Computed values

With r2SCAN+rVV10, we obtain for the band of the rock of CH3 bonded to C (mixed with the C-C stretch of CH3 bonded to C; the higher in wavenumber of 2 such; 4 modes per cell) at the reacting site after the step Hf(NEtMe)4 → Hf(NEtMe)3* + NEtMe* on bare α-quartz SiO2(0001), closed by siloxane bridges (1.4 nm² cell) (remark: the product may have lower forms) a weight of the assigned motion in the band of 34 %.